{"formula": "NaCaP", "sg": "P-62m", "xc": "r²SCAN", "hole effective mass (harmonic mean over directions) [mₑ]": 0.534}
{"formula": "hexagonal boron nitride", "case": "shear strain of +2.25% between the [11-20] and [1-100] directions", "xc": "GGA-PBE", "remark": "doubtful", "hole effective mass (harmonic mean over directions) [mₑ]": 0.970}
{"formula": "Sn4S2TeSe", "sg": "Pm", "xc": "rVV10", "hole effective mass (harmonic mean over directions) [mₑ]": 0.634}
{"formula": "BaSnZr2O6", "sg": "Pmm2", "xc": "GGA-PBEsol", "remark": "doubtful", "hole effective mass (harmonic mean over directions) [mₑ]": 2.286}